- amorphous In-Ga-Zn-O (In:Ga:Zn = 1:3:6), Ga atom (bonded to 4 O; 3.81 Å from the defect) at an O vacancy (charge 0; the missing O was bonded to 1 Ga and 3 Zn; nearest metals Zn at 1.5 Å, Ga at 1.5 Å, Zn at 2.0 Å, Zn at 2.3 Å and Zn at 3.4 Å): r2SCAN (remark: not checked against measurements; a learned potential made the glass; with the core hole its sign may differ) initial-state ΔBE(Ga 1s) vs. the Ga mean in the defect-free film 0.03 eV, initial-state contribution to the Ga 1s binding energy shift, referenced to the same atom with no defect present 0.07 eV
- a-InGaZnO<sub>4</sub> cooled at a rate of 270 × 10¹² K/s, Ga atom (with a share of the trapped electrons; neighbours O at 1.87, 1.91 and 1.91 Å; nearest metal In at 2.88 Å; 1.59 Å from the defect) at an O vacancy (charge 0; the missing O was bonded to 2 In, 1 Ga and 1 Zn; nearest metals Ga at 1.6 Å, In at 1.9 Å, Zn at 2.0 Å, In at 2.3 Å and In at 3.6 Å): r2SCAN (remark: not checked against measurements; a learned potential made the glass; with the core hole its sign may differ) initial-state ΔBE(Ga 1s) vs. the Ga mean in the defect-free film 0.13 eV, initial-state contribution to the Ga 1s binding energy shift, referenced to the same atom with no defect present 0.28 eV
- amorphous In-Ga-Zn-O (In:Ga:Zn = 2:2:1), Ga atom (bonded to 4 O; 3.94 Å from the defect) at interstitial H (charge -1; as H on metal; nearest metals Ga at 1.8 Å, In at 2.0 Å, In at 2.7 Å, In at 3.0 Å and Ga at 3.0 Å): r2SCAN (remark: not checked against measurements; a learned potential made the glass; usually not the lowest form at this charge; without the cell's charged background, about 0.2 eV higher per unit of positive charge; with the core hole its sign may differ) initial-state ΔBE(Ga 1s) vs. the Ga mean in the defect-free film -0.36 eV, initial-state contribution to the Ga 1s binding energy shift, referenced to the same atom with no defect present -0.20 eV
- indium gallium oxide (amorphous, 1 In per 2 Ga), Ga atom (bonded to 4 O; 3.51 Å from the defect) at interstitial H (charge +1; as a hydroxyl; nearest metals Ga at 2.4 Å, In at 2.5 Å, Ga at 2.6 Å, In at 2.7 Å and Ga at 2.8 Å): r2SCAN (remark: not checked against measurements; a learned potential made the glass; without the cell's charged background, about 0.2 eV higher per unit of positive charge; with the core hole its sign may differ) initial-state ΔBE(Ga 1s) vs. the Ga mean in the defect-free film -0.02 eV, initial-state contribution to the Ga 1s binding energy shift, referenced to the same atom with no defect present 0.06 eV
- amorphous In-Ga-Zn-O (In:Ga:Zn = 1:4:1), Ga atom (bonded to 4 O; 3.77 Å from the defect) (the lower in shift of 2 such) at an O vacancy holding one H (charge -1; as H on metal; the missing O was bonded to 1 In and 2 Ga; nearest metals Ga at 1.4 Å, In at 1.9 Å, Ga at 2.1 Å, In at 3.4 Å and Ga at 3.5 Å): r2SCAN (remark: not checked against measurements; a learned potential made the glass; metals trap two of the electrons, and in HSE06 such forms are almost never as stable as charge +1; without the cell's charged background, about 0.2 eV higher per unit of positive charge; with the core hole its sign may differ) initial-state ΔBE(Ga 1s) vs. the Ga mean in the defect-free film 0.22 eV, initial-state contribution to the Ga 1s binding energy shift, referenced to the same atom with no defect present -0.02 eV
- amorphous In-Ga-Zn oxide (In:Ga:Zn = 3:2:1), Ga atom (bonded to 4 O; 3.95 Å from the defect) at interstitial H (charge -1; as a hydroxyl; nearest metals Zn at 2.5 Å, Ga at 2.5 Å, In at 2.7 Å, In at 2.8 Å and Ga at 3.0 Å): r2SCAN (remark: not checked against measurements; a learned potential made the glass; metals trap two of the electrons, and in HSE06 such forms are almost never as stable as charge +1; without the cell's charged background, about 0.2 eV higher per unit of positive charge; with the core hole its sign may differ) initial-state ΔBE(Ga 1s) vs. the Ga mean in the defect-free film -0.23 eV, initial-state contribution to the Ga 1s binding energy shift, referenced to the same atom with no defect present -0.28 eV
- indium gallium oxide (amorphous, 1 In per 5 Ga), Ga atom (bonded to 4 O; 3.02 Å from the defect) at interstitial H (charge -1; as a hydroxyl; nearest metals Ga at 2.4 Å, Ga at 2.4 Å, In at 2.5 Å, In at 2.6 Å and Ga at 3.0 Å): r2SCAN (remark: not checked against measurements; a learned potential made the glass; metals trap two of the electrons, and in HSE06 such forms are almost never as stable as charge +1; without the cell's charged background, about 0.2 eV higher per unit of positive charge; with the core hole its sign may differ) initial-state ΔBE(Ga 1s) vs. the Ga mean in the defect-free film -0.14 eV, initial-state contribution to the Ga 1s binding energy shift, referenced to the same atom with no defect present -0.34 eV
- indium gallium oxide (amorphous, 1 In per 1 Ga), Ga atom (bonded to 5 O; 2.52 Å from the defect) at interstitial H (charge +1; as a hydroxyl; nearest metals Ga at 2.4 Å, Ga at 2.5 Å, In at 2.5 Å, In at 2.6 Å and Ga at 3.1 Å): r2SCAN (remark: not checked against measurements; a learned potential made the glass; without the cell's charged background, about 0.2 eV higher per unit of positive charge; with the core hole its sign may differ) initial-state ΔBE(Ga 1s) vs. the Ga mean in the defect-free film 0.13 eV, initial-state contribution to the Ga 1s binding energy shift, referenced to the same atom with no defect present 0.17 eV